{"formula": "V5B2P", "sg": "I4/mcm, #140", "xc": "r²SCAN", "mean interband ε2 from 800 to 2500 nm": 46}